DFT results

| formula | space group | system | functional | remark | result |
|---|---|---|---|---|---|
| Cu3Co3La2 | Pmmm | +2.4% (001) biaxial strain | PET-OMat-S (machine-learned potential) | - | volume 16 Å^3/atom |
| V3GeN | Cmcm | - | PET-MAD-S 1.6 (machine-learned potential) | - | volume 12 Å^3/atom |
| PtPdGeSi | Pm | at 7.5 GPa | rVV10 | - | DOS near EF (about ±0.2 eV) 0.263 states/eV per atom |
| Al2NP | R3m | - | DFT-PBEsol | doubtful: the k-mesh, or the interpolation on it, may be too coarse | bulk modulus B0 99 GPa |
| 1T-platinum(IV) selenide | P-3m1 | uniaxially strained by -1% along [1-100] | PBE+D3(BJ) | without LO-TO splitting | ω_max(Γ) 218 1/cm |
| Mo3WN4 | P2/m | +2.4% (010) biaxial strain | DFT-r2SCAN | - | volume 10 Å^3/atom |
| Mg2GeSiN4 | Pc | -2% uniaxial strain along [100] | rSCAN | - | calculated lowest direct bandgap 4.342 eV |
| CuPt-ordered Ga2PAs | R3m | - | GFN1-xTB (tight binding) | - | lowest optical-branch frequency at the BZ center (negative for an imaginary mode) 58.88 1/cm |